Simulation summary

rhombohedral LiAgTeBr6 (R3)
functional: r2SCAN+rVV10
mixing enthalpy with respect to R-3 Ag2TeBr6 and R-3 Li2TeBr6: 3.446 meV atom⁻¹